At the r²SCAN + a Boltzmann size-effect model level, Heusler Ag2InLi (No. 225) (J ⟂ [10-1] within the (111) surface plane, single crystal, Fuchs-Sondheimer-type diffuse surfaces with p = 0) (remark: not checked against measurements; its bulk resistivity comes from a calculation that missed its lab check) shows an electrical resistivity as a 5 nm thin film at 295 K of 17.0 micro-ohm cm, an electrical resistivity as a 10 nm thin film at 295 K of 12.2 micro-ohm cm and an electrical resistivity as a 20 nm thin film at 295 K of 9.62 micro-ohm cm.
At the r²SCAN + a Boltzmann size-effect model level, nickeline (NiAs) (P63/mmc) ((10-11) top surface, current in that plane and perpendicular to [-12-10], single crystal with fully diffuse surfaces) (remark: not checked against measurements; its bulk resistivity comes from a calculation that missed its lab check; the lattice has imaginary phonons at 295 K in one or more functionals) shows an electrical resistivity as a 5 nm thin film at 295 K of 21.6 micro-ohm cm, an electrical resistivity as a 10 nm thin film at 295 K of 17.6 micro-ohm cm and an electrical resistivity as a 20 nm thin film at 295 K of 15.8 micro-ohm cm.
At the r²SCAN + SOC + a Boltzmann size-effect model level, δ-AuSn (P63/mmc) (averaged over orientations, single crystal with fully diffuse surfaces) (remark: not checked against measurements; its bulk resistivity comes from a calculation that missed its lab check) shows an electrical resistivity as a 5 nm thin film at 295 K of 24.1 micro-ohm cm, an electrical resistivity as a 10 nm thin film at 295 K of 18.6 micro-ohm cm, an electrical resistivity as a 20 nm thin film at 295 K of 15.7 micro-ohm cm and an electrical resistivity as a 50 nm thin film at 295 K of 14.0 micro-ohm cm.
At the r²SCAN + a Boltzmann size-effect model level, L21 AlNbRu2 ((111) single crystal, transport along [10-1], fully diffuse surface scattering (p = 0)) (remark: not checked against measurements; its bulk resistivity comes from a calculation that missed its lab check; it has a gap in HSE06, so may be no metal) shows an electrical resistivity as a 5 nm thin film at 295 K of 279 micro-ohm cm, an electrical resistivity as a 10 nm thin film at 295 K of 175 micro-ohm cm and an electrical resistivity as a 20 nm thin film at 295 K of 117 micro-ohm cm.
According to r²SCAN + SOC + a Boltzmann size-effect model, MoNi3 (No. 59) (averaged over crystal orientations, single-crystalline, specularity p = 0, a axis shorter than b) (remark: not checked against measurements; its bulk resistivity comes from a calculation that missed its lab check) has an electrical resistivity as a 5 nm thin film at 295 K of 61.7 micro-ohm cm, an electrical resistivity as a 10 nm thin film at 295 K of 50.0 micro-ohm cm, an electrical resistivity as a 20 nm thin film at 295 K of 44.2 micro-ohm cm and an electrical resistivity as a 50 nm thin film at 295 K of 40.9 micro-ohm cm.
At the r²SCAN + a Boltzmann size-effect model level, B2 AlRu (orientation-averaged, single crystal, diffuse surface scattering (p = 0)) (remark: not checked against measurements; its bulk resistivity comes from a calculation that missed its lab check) shows an electrical resistivity as a 5 nm thin film at 295 K of 12.3 micro-ohm cm, an electrical resistivity as a 10 nm thin film at 295 K of 9.51 micro-ohm cm, an electrical resistivity as a 20 nm thin film at 295 K of 8.03 micro-ohm cm and an electrical resistivity as a 50 nm thin film at 295 K of 7.17 micro-ohm cm.
According to r²SCAN + a Boltzmann size-effect model, Ni3Sn (P63/mmc) ((11-20) top surface, current in that plane and perpendicular to [0001], single crystal with fully diffuse surfaces) (remark: not checked against measurements; its bulk resistivity comes from a calculation that missed its lab check) has an electrical resistivity as a 5 nm thin film at 295 K of 37.4 micro-ohm cm, an electrical resistivity as a 10 nm thin film at 295 K of 27.2 micro-ohm cm and an electrical resistivity as a 20 nm thin film at 295 K of 21.9 micro-ohm cm.
According to r²SCAN + a Boltzmann size-effect model, LiPd2Sn (No. 225) ((001) single crystal, transport along [110], fully diffuse surface scattering (p = 0)) (remark: not checked against measurements; its bulk resistivity comes from a calculation that missed its lab check; the phonons aren't converged; the lattice has imaginary phonons at 295 K in one or more functionals) has an electrical resistivity as a 5 nm thin film at 295 K of 20.0 micro-ohm cm, an electrical resistivity as a 10 nm thin film at 295 K of 14.9 micro-ohm cm and an electrical resistivity as a 20 nm thin film at 295 K of 12.0 micro-ohm cm.
At the PBEsol + a Boltzmann size-effect model level, Cu3Au-type Cu3Pt (orientation-averaged, single crystal, diffuse surface scattering (p = 0)) (remark: not checked against measurements; its bulk resistivity comes from a calculation that missed its lab check) shows an electrical resistivity as a 5 nm thin film at 295 K of 11.2 micro-ohm cm, an electrical resistivity as a 10 nm thin film at 295 K of 7.60 micro-ohm cm, an electrical resistivity as a 20 nm thin film at 295 K of 5.55 micro-ohm cm and an electrical resistivity as a 50 nm thin film at 295 K of 4.20 micro-ohm cm.
At the r²SCAN + a Boltzmann size-effect model level, W2CoB2 (Immm) (averaged over orientations, single crystal with fully diffuse surfaces) (remark: not checked against measurements; its bulk resistivity comes from a calculation that missed its lab check) shows an electrical resistivity as a 5 nm thin film at 295 K of 29.8 micro-ohm cm, an electrical resistivity as a 10 nm thin film at 295 K of 24.2 micro-ohm cm, an electrical resistivity as a 20 nm thin film at 295 K of 21.4 micro-ohm cm and an electrical resistivity as a 50 nm thin film at 295 K of 19.8 micro-ohm cm.
At the r²SCAN + a Boltzmann size-effect model level, NbPd2 (No. 71) (J ⟂ [010] within the (101) surface plane, single crystal, Fuchs-Sondheimer-type diffuse surfaces with p = 0) (remark: not checked against measurements; its bulk resistivity comes from a calculation that missed its lab check) shows an electrical resistivity as a 5 nm thin film at 295 K of 34.3 micro-ohm cm, an electrical resistivity as a 10 nm thin film at 295 K of 26.8 micro-ohm cm and an electrical resistivity as a 20 nm thin film at 295 K of 22.9 micro-ohm cm.
According to r²SCAN + a Boltzmann size-effect model, Al5Ni2Zr (No. 139) (J ⟂ [010] within the (101) surface plane, single crystal, Fuchs-Sondheimer-type diffuse surfaces with p = 0) (remark: not checked against measurements; its bulk resistivity comes from a calculation that missed its lab check) has an electrical resistivity as a 5 nm thin film at 295 K of 63.8 micro-ohm cm, an electrical resistivity as a 10 nm thin film at 295 K of 45.5 micro-ohm cm and an electrical resistivity as a 20 nm thin film at 295 K of 35.4 micro-ohm cm.
At the r²SCAN + a Boltzmann size-effect model level, LiC6 (P6/mmm) ((10-10) top surface, current along [0001], single crystal with fully diffuse surfaces) (remark: not checked against measurements; its bulk resistivity comes from a calculation that missed its lab check) shows an electrical resistivity as a 5 nm thin film at 295 K of 64.1 micro-ohm cm, an electrical resistivity as a 10 nm thin film at 295 K of 43.3 micro-ohm cm and an electrical resistivity as a 20 nm thin film at 295 K of 30.7 micro-ohm cm.
According to r²SCAN + a Boltzmann size-effect model, LiIrAl2 (Fm-3m) ((111) top surface, current along [10-1], single crystal with fully diffuse surfaces) (remark: not checked against measurements; its bulk resistivity comes from a calculation that missed its lab check) has an electrical resistivity as a 5 nm thin film at 295 K of 17.6 micro-ohm cm, an electrical resistivity as a 10 nm thin film at 295 K of 13.7 micro-ohm cm and an electrical resistivity as a 20 nm thin film at 295 K of 11.7 micro-ohm cm.
According to r²SCAN + a Boltzmann size-effect model, A15 Mo3Sn ((001) single crystal, transport along [100], fully diffuse surface scattering (p = 0)) (remark: not checked against measurements; its bulk resistivity comes from a calculation that missed its lab check) has an electrical resistivity as a 5 nm thin film at 295 K of 27.7 micro-ohm cm, an electrical resistivity as a 10 nm thin film at 295 K of 22.5 micro-ohm cm and an electrical resistivity as a 20 nm thin film at 295 K of 19.9 micro-ohm cm.
At the r²SCAN + a Boltzmann size-effect model level, Cu2Si2Y (No. 139) (J ⟂ [1-10] within the (111) surface plane, single crystal, Fuchs-Sondheimer-type diffuse surfaces with p = 0) (remark: not checked against measurements; its bulk resistivity comes from a calculation that missed its lab check) shows an electrical resistivity as a 5 nm thin film at 295 K of 22.0 micro-ohm cm, an electrical resistivity as a 10 nm thin film at 295 K of 16.2 micro-ohm cm and an electrical resistivity as a 20 nm thin film at 295 K of 13.0 micro-ohm cm.
According to r²SCAN + a Boltzmann size-effect model, 4H-Ag (No. 194) (orientation-averaged, single crystal, diffuse surface scattering (p = 0)) has an electrical resistivity as a 5 nm thin film at 295 K of 8.80 micro-ohm cm, an electrical resistivity as a 10 nm thin film at 295 K of 5.69 micro-ohm cm, an electrical resistivity as a 20 nm thin film at 295 K of 3.92 micro-ohm cm and an electrical resistivity as a 50 nm thin film at 295 K of 2.73 micro-ohm cm.
According to r²SCAN + a Boltzmann size-effect model, B2 AlOs (J ⟂ [001] within the (110) surface plane, single crystal, Fuchs-Sondheimer-type diffuse surfaces with p = 0) (remark: not checked against measurements; its bulk resistivity comes from a calculation that missed its lab check) has an electrical resistivity as a 5 nm thin film at 295 K of 13.9 micro-ohm cm, an electrical resistivity as a 10 nm thin film at 295 K of 10.2 micro-ohm cm and an electrical resistivity as a 20 nm thin film at 295 K of 8.26 micro-ohm cm.
At the r²SCAN + SOC + a Boltzmann size-effect model level, CInTi2 MAX phase (orientation-averaged, single crystal, diffuse surface scattering (p = 0)) (remark: not checked against measurements; its bulk resistivity comes from a calculation that missed its lab check) shows an electrical resistivity as a 5 nm thin film at 295 K of 57.6 micro-ohm cm, an electrical resistivity as a 10 nm thin film at 295 K of 40.0 micro-ohm cm, an electrical resistivity as a 20 nm thin film at 295 K of 30.3 micro-ohm cm and an electrical resistivity as a 50 nm thin film at 295 K of 24.2 micro-ohm cm.
According to r²SCAN + a Boltzmann size-effect model, Sc3MgRu2 (P4/mmm) ((110) top surface, current along [1-10], single crystal with fully diffuse surfaces) (remark: not checked against measurements; its bulk resistivity comes from a calculation that missed its lab check) has an electrical resistivity as a 5 nm thin film at 295 K of 32.8 micro-ohm cm, an electrical resistivity as a 10 nm thin film at 295 K of 22.5 micro-ohm cm and an electrical resistivity as a 20 nm thin film at 295 K of 17.2 micro-ohm cm.
According to r²SCAN + a Boltzmann size-effect model, β-BMo (No. 63) (J ⟂ [001] within the (110) surface plane, single crystal, Fuchs-Sondheimer-type diffuse surfaces with p = 0) (remark: not checked against measurements; its bulk resistivity comes from a calculation that missed its lab check) has an electrical resistivity as a 5 nm thin film at 295 K of 20.5 micro-ohm cm, an electrical resistivity as a 10 nm thin film at 295 K of 16.6 micro-ohm cm and an electrical resistivity as a 20 nm thin film at 295 K of 14.6 micro-ohm cm.
According to r²SCAN + a Boltzmann size-effect model, Pt2Mo-type VNi2 (Immm) ((010) top surface, current in that plane and perpendicular to [100], single crystal with fully diffuse surfaces) (remark: not checked against measurements; its bulk resistivity comes from a calculation that missed its lab check) has an electrical resistivity as a 5 nm thin film at 295 K of 76.3 micro-ohm cm, an electrical resistivity as a 10 nm thin film at 295 K of 59.7 micro-ohm cm and an electrical resistivity as a 20 nm thin film at 295 K of 50.9 micro-ohm cm.
At the RPBE + a Boltzmann size-effect model level, rock-salt HfN (Fm-3m) (averaged over orientations, single crystal with fully diffuse surfaces) (remark: not checked against measurements; its bulk resistivity comes from a calculation that missed its lab check; the phonons aren't converged) shows an electrical resistivity as a 5 nm thin film at 295 K of 20.5 micro-ohm cm, an electrical resistivity as a 10 nm thin film at 295 K of 17.1 micro-ohm cm, an electrical resistivity as a 20 nm thin film at 295 K of 15.4 micro-ohm cm and an electrical resistivity as a 50 nm thin film at 295 K of 14.5 micro-ohm cm.
According to r²SCAN + a Boltzmann size-effect model, In (I4/mmm) ((100) top surface, current along [010], single crystal with fully diffuse surfaces) has an electrical resistivity as a 5 nm thin film at 295 K of 15.5 micro-ohm cm, an electrical resistivity as a 10 nm thin film at 295 K of 12.8 micro-ohm cm and an electrical resistivity as a 20 nm thin film at 295 K of 11.4 micro-ohm cm.